Calculated properties

DFT (PBEsol) predicts that monoclinic Ti2V2Si2C [Cm] (remark: doubtful: the cell and its end members may not have kept one structure) has a ΔE_mix vs. C2/m Ti2V2C3 and C2/m Ti2V2Si3 of 73.11 meV per atom.